Simulation summary

Formula	Symmetry	Functional	Surface energy [J/m2]
La2RhSi(0001) slab	#160	r2SCAN+rVV10	0.47